{"compound": "the aqueous equilibrium [Ba(H2O)9]²⁺ + C2O4²⁻ ⇌ [Ba(C2O4)(H2O)8] + H2O", "system": "ligand, in any protonation state: oxalate", "method": "PBE0-D3(BJ)/SMD//B3LYP-D4 with no outer waters", "remark": "the same calculation in ωB97M-V/SMD missed its lab check; the method's mean absolute error on like measurements is 8.8 log units", "common logarithm of the equilibrium binding constant at 25 °C": 4.2}
{"compound": "rutile-structured TiO2 with 2 aluminum substituted for titanium and 1 missing oxygen atom per 8 formula units", "system": "film orientation: (110), biaxial strain: +2%, space group: Cm, configuration: lowest in energy found, axes: ideal rutile with a ≤ b, conditions: single domain, 0 K, fixed strain", "method": "r²SCAN+rVV10 with PBEsol's Born charges and ε∞", "remark": "this method missed its lab check; the cell is polar, so this may be a frozen ferroelectric's response; r2SCAN+rVV10 missed a lab check of how strain shifts anatase's soft mode; undoped rutile TiO2 comes out much too soft", "out-of-plane induced polarization at 1 MV/cm (softer sense) [μC/cm²]": 4.56, "out-of-plane W_st at 1 MV/cm (softer field polarity) [J/cm³]": 2.51}
{"compound": "polar orthorhombic (Pca21) ZrO2 with Sc on 6.25% of the cation sites and compensating vacancies on 1.56% of the O sites", "system": "(111) film at -3% biaxial strain, one quasi-random Zr30Sc2O63 cell", "method": "r²SCAN+rVV10", "mass density [g/cm³]": 6.074, "ω_eff of the polar phonons [cm⁻¹]": 316}
{"compound": "B4 ZnO", "system": "N–vacancy defect pair (N_O–V_Zn), charge state +1, total spin 1, approximate point group C1", "method": "r²SCAN on HSE06 geometries", "remark": "such values missed their lab check; not corrected for spin contamination", "spin-spin dipolar zero-field splitting parameter D [MHz]": 33788, "absolute value of the rhombic ZFS parameter E (spin-spin part) [MHz]": 211}
{"compound": "elementary step MoO2Cl2(ads) + H(ads) → MoO2Cl(ads) + HCl(ads) on the Si-terminated (110) surface of Mo5Si3", "method": "rev-vdW-DF2", "TS Mo···Cl distance (bond cleavage) [Å]": 3.52, "forming Cl-H bond distance at the TS [Å]": 1.30, "magnitude of the TS imaginary frequency with the slab atoms held fixed [cm⁻¹]": 30, "Bader charge on the adsorbate in the transition state (net) [e]": -2.31, "zero-point energy correction to the forward activation energy [eV]": -0.05}
{"compound": "Nb2SnC MAX phase", "method": "DFT-PBEsol", "remark": "not checked against measurements", "electron-phonon coupling constant λ": 0.404, "λ_tr (∥ a)": 0.428, "transport electron-phonon coupling constant λ_tr along c": 0.452, "logarithmic mean phonon energy, ω_log [meV]": 23.5}
{"compound": "diamond-cubic Ge", "system": "C interstitial defect, net spin moment: 1 μB for charge +1, 0 μB for charge 0", "method": "DFT-HSE06", "remark": "the spin is unsure", "(+1/0) defect level above the top of the valence band [eV]": 0.30, "(+1/0) defect level below the bottom of the conduction band [eV]": 0.49}
{"compound": "non-crystalline GeS2", "system": "reaction S-S + HF → S-F + H-S of one molecule with one S-S bond, at one 2.05 Å bond picked for a low transition state and as typical, with the attacked S bonded to 1 S and 1 Ge, and the leaving S to 1 S and 1 Ge at an angle of 100° to the bond", "method": "PBE0-D3(BJ) on r²SCAN+rVV10 geometries", "remark": "not checked against measurements; a learned potential made the glass", "E(pre-reaction complex) − E(empty glass) − E(free molecule) [eV]": -0.29}